Ta3B2 (P4/mbm), S_B, 1 in 12 by vdW-DF3-opt1 (remark: doubtful: it includes the strain energy of another functional's geometry) → energy of substitution 0.54 eV
MgSc2GeO6 (R3), Zr_Sc (site 1 of 2), 1 in 14 by r²SCAN+rVV10 → energy of substitution 2.46 eV
AgGa6Sn (P4/mmm), Au_Ag, 1 in 4 by DFT-HSE06 (remark: doubtful: it includes the strain energy of another functional's geometry) → energy of substitution -0.29 eV
YAlCO (P63mc), N_C, 1 in 8 by r²SCAN+D3(BJ)-ATM → energy of substitution -1.16 eV
InGa2Al3Sb6 (Pm), Pb substituting for Ga (site 1 of 2), 1 in 8 by MACE-MPA-0+D3(BJ) (machine-learned potential) → energy of substitution 0.86 eV
TaMo3CN3 (P3m1), Si_C, 1 in 4 by rMS-RPBEl (remark: doubtful: it includes the strain energy of another functional's geometry) → energy of substitution 2.90 eV
MgY2Al (P4/mmm), Zn_Al, 1 in 8 by r²SCAN+SOC (remark: doubtful: it includes the strain energy of another functional's geometry) → energy of substitution 0.38 eV
Ag4Zn2Al (Cmmm), In_Al, 1 in 4 by DFT-HSE06 → energy of substitution 0.16 eV
In3Ga3AlP7 (R3m), Cd substituting for In (site 3 of 3), 1 in 9 by DFT-HSE06 (remark: doubtful: it includes the strain energy of another functional's geometry) → energy of substitution 1.35 eV
Pd5AgP (P4/mmm), Hg_Ag, 1 in 4 by BEEF-vdW (remark: doubtful: it includes the strain energy of another functional's geometry) → energy of substitution -0.20 eV
B11 TiAu (P4/nmm), Li substituting for Ti, 1 in 16 by DFT-HSE06 (remark: doubtful: it includes the strain energy of another functional's geometry) → energy of substitution 1.57 eV
barium disilicide (P6/mmm), K_Ba, 1 in 12 by DFT-r2SCAN → energy of substitution 1.47 eV
Zr3Zn3N (Fd-3m), Ta_Zr, 1 in 12 by AM05 (remark: doubtful: it includes the strain energy of another functional's geometry) → energy of substitution 0.81 eV
tetragonal silver gallium sulfide, Mo_Ga, 1 in 10 by DFT (LDA) (remark: doubtful: it includes the strain energy of another functional's geometry) → energy of substitution 2.19 eV
orthorhombic antimony trisulfide, Cd_Sb (3-fold site), 1 in 16 by PET-OMat-S+D3(BJ) (machine-learned potential) → energy of substitution -0.05 eV
Ta3MnSe8 (Imm2), P_Se (site 4 of 4), 1 in 16 by r²SCAN+rVV10 (remark: not the ground state) → energy of substitution 0.62 eV